Computed values

We ran HSE on ZrTaNb2 in P4/mmm and found that its bulk modulus is 145 GPa.
When Ta incorporated on the In sublattice in TlSe-type In0.5Ga0.5Te (site fraction 1/8) is calculated with vdW-DF2 (remark: doubtful: it includes the strain energy of another functional's geometry), the substitution energy is 4.32 eV.
When a (110) slab of tetragonal IrNi3 in P4/mmm (5.5 Å thick) is calculated with r²SCAN, the density of states within about 0.2 eV of the Fermi level is 1.403 states/eV per atom, the spin polarisation near the Fermi level is -52.23 % and the largest spin moment on one atom is 0.902 μB.
When a (100) slab of tetragonal SrMg2Zn2 in I4/mmm (8.8 Å thick) is calculated with r2SCAN+rVV10, the surface energy is 0.91 J/m2.